crystal, space group, system, functional, remark, result
"zinc- and zirconium-codoped wurtzite AlN, with 8.33% and 8.33% of cation sites occupied, respectively", -, "film orientation (0001), +1% biaxial strain, Al₄₀Zn₄Zr₄N₄₈ simulation cell, one quasi-random structure", PBEsol, not checked against measurements, a lattice parameter 3.203 angstrom; lattice parameter c 4.975 angstrom
amorphous In-Ga-Zn oxide (In:Ga:Zn = 2:1:1), -, "O atom (bonded to 1 In, 1 Ga and 1 Zn; to 2 In, 1 Ga and 1 Zn without the defect; 2.46 Å from the defect) at an O vacancy holding one H (charge +1; as H on metal; the missing O was bonded to 1 In, 1 Ga and 1 Zn; nearest metals Ga at 1.7 Å, Zn at 2.1 Å, In at 2.1 Å, In at 3.6 Å and In at 3.8 Å)", LAK on r²SCAN geometries, such values missed their lab check; a learned potential made the glass, ¹⁷O C_Q 4.12 MHz
pristine Ru(0001), -, "reaction Mo(NMe2)4 → C8H23MoN4* + H* (by C-H scission; Mo(NMe2)4 = tetrakis(dimethylamido)molybdenum), supercell area of 1.01 nm²", rev-vdW-DF2//r²SCAN+rVV10, r2SCAN+rVV10 missed its lab check on barriers; crowded by its periodic images, activation energy from the adsorbed state 0.30 eV; E_TS relative to the separated reactants -3.43 eV
gas-phase dissociative ionization e⁻ + AlCl2(NMe2) → AlCl2 + NMe2⁺ + 2 e⁻, -, -, CCSD(T)//ωB97X-D3(BJ), "not checked against measurements; a ground state's spin is unsure; the ion is taken intact, though it has a lower isomer", minimum energy thermochemically required for the reaction at 0 K 13.02 eV
amorphous Ga-Zn oxide (Ga:Zn = 1:1), -, "Ga atom (bonded to 4 O; 3.58 Å from the defect) at interstitial H (charge -1; as H on metal; nearest metals Zn at 1.7 Å, Zn at 1.8 Å, Ga at 2.5 Å, Zn at 3.1 Å and Ga at 3.3 Å)", r2SCAN, such values missed their lab check; a learned potential made the glass; usually not the lowest form at this charge, ⁷¹Ga quadrupole coupling C_Q (eQV_zz/h) 12.8 MHz; EFG asymmetry parameter η 0.88
clean rhodium (111) versus OH-terminated amorphous SiO₂ (4.1 OH/nm²), -, "initial uptake of MoCl5 with no inhibitor, precursor supplied at 10 Pa", transition-state theory on r²SCAN+rVV10 (no better than guessing on published processes), "this method missed its lab check on sticking probabilities; first steps on ideal surfaces, not a film's selectivity; one patch of a glass that a learned potential made; the slab has a lower form; this approach missed its lab check on selectivity; uptake on Rh(111) may be too high; uptake on SiO2 may be too low", orders of magnitude by which uptake on Rh(111) is faster than on SiO₂ at 250 °C 1.0; orders of magnitude by which uptake on Rh(111) is faster than on SiO₂ at 400 °C 1.8; orders of magnitude by which uptake on Rh(111) is faster than on SiO₂ at 550 °C 2.2
a vacancy of Pb paired with a vacancy of O at the 180° domain wall on (100) in tetragonal PbTiO3, -, "with a and b clamped to SrTiO3, charge 0, defect at (0, 0, 0) and (-0.5, -0.5, 0) of the non-polar parent's cell, one defect per 65 Å² of wall, wall moving held flat", r²SCAN+rVV10, not checked against measurements; the defect partly reverses its neighbours, "migration barrier for the domain-wall step through the defect, easier direction 0.090 eV; E_a for the wall step through the defect, harder direction 0.202 eV; largest overall uphill energy for the domain wall to get past the defect, easier of the two directions 0.746 eV; E_a for domain-wall motion past the defect (overall, hard direction) 0.746 eV"
2H-WSe₂, -, interstitial Li atom (Liᵢ), HSE06, a lower state may be missing; this method missed its lab check, maximum stable charge state 1 e; minimum stable charge q_min 0.00 e
"atomic F adsorbed on dried amorphous SiO2, with strained, exposed Si and 1.4 free OH per nm²", -, areal density of adsorbates: 0.69 nm⁻², r²SCAN+rVV10, "one small patch, and a learned potential made the glass; the surface is metastable, as it has a lower form", surface deformation energy 2.75 eV; interaction energy of adsorbate and substrate frozen in their adsorbed geometries -5.88 eV; nonlocal dispersion component of E_ads -0.06 eV; zero-point vibrational energy difference upon adsorption 0.07 eV; largest harmonic wavenumber of the adsorbed species 907 1/cm
otherwise H-saturated Si(001)(2×1), -, "reaction PH2* + H* → PH* + H2(g) (elimination from an adsorbed fragment; the group's H leaves with the other site's H, and its P atom bonds to that site) at neighbouring atoms of two dimers in one row (Si-PH2 and Si-H), surface supercell of 2.36 nm²", r²SCAN+rVV10, -, formed P-Si bond length in the final state (FS) 2.40 angstrom
Σ11 (441)/(-2-25)[1-10] asymmetric tilt grain boundary in fcc Al, -, -, r²SCAN + Landauer transport, this method missed its lab check; a lower structure may exist, specific resistance 0.421 fΩ m²; R̄ (incident from (441) grain) 35.8 %; R̄ (incident from (-2-25) grain) 38.4 %; Landauer conductance per unit cross-sectional area 0.8803 ×10¹⁵ S/m²
isolated system of one neutral phosphorus atom and one neutral germanium atom, -, "zero of energy at infinitely separated atoms, lowest electronic state obtained", scalar-relativistic ωB97M-V, not checked against measurements, V(r = 1.1 Å) 47.69 eV; V(r = 1.2 Å) 30.53 eV; V(r = 1.3 Å) 18.67 eV; V(r = 1.4 Å) 10.51 eV; V(r = 1.5 Å) 5.010 eV; V(r = 1.6 Å) 1.421 eV
"van der Waals stack of 5 MoS₂ sheets in the order AbA, CaC, AcA, CaC, AbA", -, "site letters run upward through the stack, cations lowercase and anions uppercase", LDA, not checked against measurements, "cell parameter a (kept at the isolated-layer value) 3.120 angstrom; electrostatic potential difference (vacuum above minus vacuum below) 0.0 mV; P_2D (out of plane, positive upward) 0.000 pC/m"
V₂H, I4₁/amd, r2SCAN-optimized geometry, HSE06 + Boltzmann transport with a constant mean free path, the same calculation in r2SCAN missed its lab check, "295 K Hall concentration (unsigned, from the mean Hall coefficient) 5.21 ×10²² cm⁻³; μ_H(295 K) per nm of mean free path 1.51 cm²/(V s)"
a shorted capacitor of polar (Pca21) Hf0.5Zr0.5O2 (001) between W(110) electrodes, -, "8 cation planes thick, ordered alloy, bcc W strained to fit the film, abrupt single-domain model, polarization counted from cubic fluorite, with W in place of all the outermost cations and 1 O added for each outermost cation at its top interface, polarized toward the top interface, planes counted from the interface that the polarization points away from", r²SCAN+rVV10, not checked against measurements, g(E_F) for cation layer 1 0.11 per eV per cation; g(E_F) for cation layer 2 0.0068 per eV per cation; g(E_F) for cation layer 3 0.00036 per eV per cation; g(E_F) for cation layer 4 4.2e-05 per eV per cation; g(E_F) for cation layer 5 0.00024 per eV per cation; g(E_F) for cation layer 6 0.0029 per eV per cation
pristine W(110), -, "reaction Hf(MeCp)2Me(OMe) → Hf(MeCp)2(OMe)* + Me* (Hf(MeCp)2Me(OMe) = methoxo(methyl)bis(methylcyclopentadienyl)hafnium) at a full inhibitor layer of acetic acid (bound by AcOH → C2H3O2* + ½ H2; 7.4 per nm²), less one molecule per cell,, at a gas pressure of 10 Pa, in a 1.48 nm² simulation cell", transition-state theory on r²SCAN+rVV10, "not checked against measurements; from a constrained structure, not a true saddle; the final products' energy is unknown; the inhibitors move aside, over an unknown barrier; with estimated vibrations", "log₁₀ of the net reaction rate per surface site (s⁻¹) at 150 °C, side reactions ignored -45.0; log₁₀ of the net reaction rate per surface site (s⁻¹) at 250 °C, side reactions ignored -37.4; log₁₀ of the net reaction rate per surface site (s⁻¹) at 350 °C, side reactions ignored -32.2"
amorphous indium-gallium oxide (3:1 In:Ga), -, "O atom (bonded to 3 In and 1 Ga; 3.06 Å from the defect) at an O vacancy (charge 0; the missing O was bonded to 3 In; nearest metals In at 1.8 Å, In at 2.2 Å, In at 2.3 Å, In at 2.8 Å and Ga at 3.8 Å)", HSE06 on r²SCAN geometries, such values missed their lab check; a learned potential made the glass, ¹⁷O C_Q -3.06 MHz
Ti(PO₄)(OH)₃(H₂O)²⁻ (aq), -, "distorted octahedral, singlet, ligand bound by 2 phosphoryl O; ligand, in any protonation state: phosphate", B3LYP-D4/C-PCM with no outer waters, -, max. harmonic vib. freq. 3809 1/cm
pristine Mo(110), -, "reaction MoCp2H2 → MoH(C5H5)2* + H* (MoCp2H2 = bis(cyclopentadienyl)dihydridomolybdenum) at a full inhibitor layer of acetic acid (bound by AcOH → C2H3O* + O* + ½ H2; 3.9 per nm²), less one molecule per cell,, supercell area of 1.54 nm²", optB88-vdW//r²SCAN+rVV10, "not checked against measurements; a higher saddle may lie on the way; an unconfirmed saddle; the inhibitors move aside, over an unknown barrier", "E_TS relative to the separated reactants -0.37 eV; activation energy from the adsorbed state 0.87 eV; transition-state energy difference between the inhibited and uninhibited surfaces (inhibited − uninhibited, each at its best site) 2.38 eV"
short-circuited Pt(111)/HfO₂(001)/Pt(111) capacitor with a polar Pca2_1 film, -, "MFM stack with abrupt interfaces, single-domain FE of 8 cation layers, FCC platinum strained to the FE lattice, P counted from nonpolar cubic fluorite", PBEsol on r²SCAN+rVV10 geometries, the same calculation in HSE06 missed its lab check; the electrode is strained by up to 6.2%; an electrode reconstructed, electron barrier Φ_e at the interface with negative bound polarization charge 2.73 eV; n-type Schottky barrier with polarisation pointing towards the interface 2.97 eV; hole barrier height for polarization directed away from the interface 1.67 eV; hole Schottky barrier height with polarization pointing toward the interface 1.43 eV
gas-phase reaction Te(SiMe3)2 → Te(SiMe3) + SiMe3, -, -, r²SCAN-D4//PBE0-D3(BJ), spin-orbit coupling is treated only roughly, BDE_298 271.1 kJ/mol
vacuum-separated HfO₂ (011) slab containing 8 cation planes and constructed from the non-centrosymmetric orthorhombic structure (space group Pca2_1), -, "polar axis [001], (1×2) surface cell of 74 Å² with 1 × (F⁻ adsorbed on the P+ surface, F substituted for O on the P− surface)", r²SCAN+rVV10, not checked against measurements, "avg. O bond length (O CN = 4, positive polar face) 2.18 angstrom; mean Bader charge of 4-coordinate oxygen at the positively polarised face -1.35 e"
the transition state of the gas-phase ligand exchange Pt(MeCp)(CH3)3 + AlI3 → Pt(MeCp)(CH3)2I + Al(CH3)I2, -, singlet path, ωB97X-D3(BJ), -, modulus of the imaginary frequency ω‡ 132 1/cm; sum of Hirshfeld charges on the atoms of the first reactant 0.45 e
Ni₃B, Pnma, "r2SCAN cell and atomic positions, with b > a > c", r²SCAN + Boltzmann transport with a constant mean free path, "this method missed its lab check; a component's sign depends on the scattering that is assumed; the bands' parts of the mean Hall coefficient nearly cancel, so unequal scattering could change even its sign", "low-field ordinary Hall constant at 295 K for a field applied along the a direction (positive if hole-like) 0.179 ×10⁻¹⁰ m³/C; initial slope dρ_H/dB of the ordinary Hall resistivity for B ∥ b at 295 K (negative if electron-like) 0.075 ×10⁻¹⁰ m³/C; low-field ordinary Hall coefficient R_H at 295 K for B ∥ c -2.17 ×10⁻¹⁰ m³/C; 295 K ordinary Hall coeff. (low field, avg. over directions, − for electrons, + for holes) -0.637 ×10⁻¹⁰ m³/C"